Computed values

- Sc4SeO2 (R-3m): PBEsol calculated Eg 0.00 eV
- Cs2Eu2PAs (P4mm): HSE06 (remark: doubtful) calculated Eg 1.33 eV
- CdInGaGeN4 (I-4): SOGGA11-X calculated Eg 3.56 eV
- RuPd5 (C2/m), -1.6% uniaxial strain along [100]: SOGGA calculated Eg 0.00 eV